According to DFT (r2SCAN), α-LiAlO2 (R-3m) (-0.8% biaxial strain in the (11-20) plane) has an electron effective mass of 0.53 m_0.
At the PBEsol+D3 level, cubic AlP (pressurized to 2 GPa) shows an electron effective mass of 0.31 m_0.
According to DFT (r2SCAN), CuAu-ordered GaAs0.5P0.5 has an electron effective mass of 0.16 m_0.
At the DFT (PBEsol) level, rock-salt SrS (Fm-3m) (ε_[111] = +2.4%, uniaxial) shows an electron effective mass of 0.40 m_0.
According to DFT (PBEsol), scheelite-type BaMoO4 (I41/a) (remark: doubtful) has an electron effective mass of 2.38 m_0.
At the GLLB-SC level, HfPtSi (F-43m) (ε_biax = +2.4% in the (001) plane) shows an electron effective mass of 1.03 m_0.
According to r2SCAN+rVV10, B1 CaS (ε_[001] = +2%, uniaxial) (remark: doubtful) has an electron effective mass of 0.42 m_0.
At the DFT (PBE) level, AlB3N4 (Cm) shows an electron effective mass of 0.49 m_0.
According to DFT (r2SCAN), rock-salt PbSe (Fm-3m) (ε_[001] = +2.4%, uniaxial) has an electron effective mass of 0.15 m_0. In experiments on unstrained PbSe (Fm-3m), the electron mass is 0.3 m_e (average weighted mass).
According to DFT (PBE), cristobalite-type BAsO4 (pressurized to 3 GPa) has an electron effective mass of 0.69 m_0.
At the DFT (LDA) level, K2Mg2SbP (Imma) shows an electron effective mass of 0.17 m_0.
According to PBE+D3(BJ), antifluorite Rb2S (ε_biax = +0.8% in the (001) plane) has an electron effective mass of 0.34 m_0.
At the DFT (PBEsol) level, B1 KCl shows an electron effective mass of 0.44 m_0. Measurements on it find an electron mass of 0.922 m_e (polaron mass, cyclotron resonance).
According to DFT (PBEsol), Mg3ZnO4 (Pm-3m) (-3% biaxial strain in the (001) plane, other dimensions held) has an electron effective mass of 0.30 m_0.
According to WC, K3Sb (P63/mmc) has an electron effective mass of 0.12 m_0.
According to DFT (PBEsol), MgZnSSe (P3m1) (at 6 GPa) has an electron effective mass of 0.18 m_0.
According to PW91, cubic BaSnO3 (Pm-3m) has an electron effective mass of 0.16 m_0. When BaSnO3 (Pm-3m) is measured, the electron mass is 0.35 m_e (film, 9e+19 carriers per cm³, La-doped, heteroepitaxial on SrTiO3, IR spectroscopy).
According to WC, cubic BAs (ε_biax = +3% in the (001) plane) has an electron effective mass of 0.30 m_0.
At the DFT (PBE) level, Li3P (Fm-3m) shows an electron effective mass of 0.45 m_0.
At the AM05 level, ScAgSe2 (P-3m1) (ε_biax = +0.75% in the (0001) plane) shows an electron effective mass of 0.46 m_0.
According to MS2, ordered Mg0.5Zn0.5O (P4/mmm) has an electron effective mass of 0.23 m_0.
According to rSCAN, β-cristobalite SiO2 (I-42d) has an electron effective mass of 0.55 m_0. In the lab, SiO2 (amorphous) shows an electron mass of 0.5 m_e (film, tunnelling effective mass, thermally grown thin oxide, Fowler-Nordheim tunnelling).
At the DFT (LDA) level, geikielite (MgTiO3) (R-3) (remark: doubtful) shows an electron effective mass of 3.54 m_0.
According to DFT (r2SCAN), cubic perovskite CsCdF3 (Pm-3m) has an electron effective mass of 0.42 m_0.
At the WC level, LiBaAs (P-6m2) (at 0.5 GPa) shows an electron effective mass of 0.11 m_0.
According to DFT (PBE), ordered Rb0.75K0.25I (Pm-3m) has an electron effective mass of 0.35 m_0.
According to DFT (LDA), CuAu-ordered Ga0.5Al0.5N has an electron effective mass of 0.29 m_0.
At the DFT (PBE) level, cubic Rb2Se shows an electron effective mass of 0.32 m_0.
According to AM05, hexagonal GaP has an electron effective mass of 0.18 m_0. When GaP (F-43m) is measured, the electron mass is 0.25 m_e (n-type, cyclotron mass, B along [100], pulsed-field cyclotron resonance).
At the RPBE level, ordered AlAs0.5Sb0.5 (P-4m2) shows an electron effective mass of 0.15 m_0.
At the DFT (PBEsol) level, ordered Sc0.5Al0.5N (P4/mmm) (ε_[110] = -0.5%, uniaxial) shows an electron effective mass of 0.20 m_0.
At the DFT (PBEsol) level, Sc2InN3 (I4/mmm) (remark: doubtful) shows an electron effective mass of 0.28 m_0.